DFT results

Task: estimate the rev-vdW-DF2 result for the reaction Ru(C2H5)Cp(CO)2* → Ru(C2H4)Cp(CO)2* + H* on Ru(0001) precovered with 1.3 (Cp) per nm² (1.59 nm² cell).
Answer: stretched C-H bond length in the TS geometry (bond breaking) 1.56 Å, TS imaginary mode frequency with a frozen slab (absolute value) 985 cm-1, net atomic Bader charges summed over the adsorbate in the transition state -1.12 e and ZPE correction to the forward barrier -0.19 eV